First-principles data

| Crystal | System | Functional | Remark | Result |
|---|---|---|---|---|
| (111)Si/SiO$_2$ structure | O atom (bonded to 2 Si at 1.62 to 1.64 Å with an angle of 153°; 1.9 Å from the defect's centre; 1.0 Å into the amorphous SiO2 from the interface) at a Si vacancy (charge -1; spin moment 1 μB; 0.9 Å into the Si from the interface) in a stack | PBEsol ΔSCF on HSE06 geometries | atoms' shifts narrowly missed their lab check; one small model of the interface; the carrier is trapped on other atoms nearby | O 1s core-level shift in the initial-state approximation, relative to the average for atoms inside the amorphous SiO$_2$ in the absence of the defect -0.19 eV; screening contribution to the O 1s binding-energy shift with respect to the average inside the a-SiO$_2$ without the defect -0.98 eV |
| bare monoclinic HfO2(-111) | O atom (in C12H10Co2O6; bonded to C, and to Hf of the surface; O-C 1.17 Å, O-surface Hf 2.55 Å; one of 2 alike) of reacted dicobalt hexacarbonyl tert-butylacetylene (rearranged), coverage 0.76 per nm² | r2SCAN ΔSCF on r2SCAN+rVV10 geometries | its lab check passed, but had no case like this; other products may be lower | initial-state O 1s chemical shift referenced to the substrate signal 2.98 eV |
| α-cristobalite SiO$_2$(101) surface with 4.9 single silanol groups per nm² | O atom (in C13H17O4Zr; bonded to 2 O) of the adsorbed product of the step O-Zr(MeCp)2(OMe)* + O3 → O-Zr(MeCp)(OMe)(MeCpO3)* (earlier: Zr(MeCp)2Me(OMe) binds at O-H and loses Me as CH4), adsorbate coverage of 0.61 per nm² | r2SCAN ΔSCF on r2SCAN+rVV10 geometries | not checked against measurements; the product may have lower forms | initial-state part of the O 1s shift (relative to O bonded to 2 O in gaseous O3) -4.33 eV |
| clean hexagonal La$_2$O$_3$(0001) | surface O atom (bonded to 4 La; 0.8 Å below the adsorbate-free surface's top heavy atom) beside reacted XeF2 (split into Xe (on La) and 2 × F (on La)), adsorbate coverage of 0.83 per nm² | r2SCAN ΔSCF on r2SCAN+rVV10 geometries | its lab check passed, but had no case like this; the substrate's O line converged slowly; other products may be lower | initial-state O 1s chemical shift referenced to the substrate signal -0.04 eV |